Calculations on Cr dissolved in cubic CoSi2 (Fm-3m) (rich limits set by the pure elements or spontaneous vacancies, ignoring other compounds) with r²SCAN (remark: this method missed its lab check; this route is in doubt) yield an activation energy for Co-vacancy-mediated diffusion at equilibrium under Co-rich conditions, referenced to the most stable site of 6.54 eV and an equilibrium activation energy for diffusion by the Co vacancy mechanism, relative to its most stable site (Si-rich limit) of 4.08 eV.